Computed values

YLuAl2O6 [I-42m] was studied in PBE, where its crystal density equals 6.729 g/cm3, its mean nearest-neighbour distance equals 1.973 Å, its lattice constant a equals 5.236 Å, its c-axis lattice parameter equals 7.450 Å and its ⟨dNN⟩ (Y site, 12-fold coordination) equals 2.639 Å.
Within PBE, Al5GaWO12 [P1] is found to have a crystal density of 5.340 g/cm3, a mean nearest-neighbour distance of 1.891 Å, a lattice constant a of 5.696 Å, a b lattice parameter of 5.757 Å, a c-axis lattice parameter of 5.757 Å and a ⟨dNN⟩ (Ga site, 6-fold coordination) of 2.028 Å.
InAlSn4As2 [P-6m2] was studied in PBEsol, where its crystal density equals 6.436 g/cm3, its mean nearest-neighbour distance equals 2.869 Å, its lattice constant a equals 3.919 Å, its c-axis lattice parameter equals 14.86 Å and its ⟨dNN⟩ (As site, 6-fold coordination) equals 2.844 Å.
Within PBEsol, Tl2Au2SnS4 [Ibam] is found to have a crystal density of 7.861 g/cm3, a mean nearest-neighbour distance of 2.530 Å, a lattice constant a of 6.115 Å, a b lattice parameter of 11.38 Å, a c-axis lattice parameter of 12.75 Å and a ⟨dNN⟩ (Au site, 6-fold coordination) of 2.989 Å.
NaAgS [Pnma] (under 4 GPa pressure) was studied in PBE, where its crystal density equals 4.930 g/cm3, its mean nearest-neighbour distance equals 2.643 Å, its d_min(Na–first shell) equals 2.802 Å, its distance from Na to its farthest first-shell neighbor equals 3.153 Å and its volumetric strain equals -24.74 %.
Within PBE, GeZrTi2O8 [I-4m2] is found to have a crystal density of 4.459 g/cm3, a mean nearest-neighbour distance of 1.844 Å, a lattice constant a of 6.547 Å, a c-axis lattice parameter of 6.735 Å and a ⟨dNN⟩ (Ge site, 8-fold coordination) of 2.237 Å.
In5PAs4 [I-4] was studied in LDA, where its crystal density equals 5.578 g/cm3, its mean nearest-neighbour distance equals 2.573 Å, its lattice constant a equals 9.478 Å, its c-axis lattice parameter equals 5.996 Å and its ⟨dNN⟩ (In site, 4-fold coordination) equals 2.596 Å.
Sc3YGaN5 [Cm] was studied in PBEsol, where its crystal density equals 5.212 g/cm3, its mean nearest-neighbour distance equals 2.176 Å, its lattice constant a equals 10.49 Å, its b lattice parameter equals 3.177 Å, its c-axis lattice parameter equals 7.855 Å and its conventional unit cell angle β equals 117.7 deg.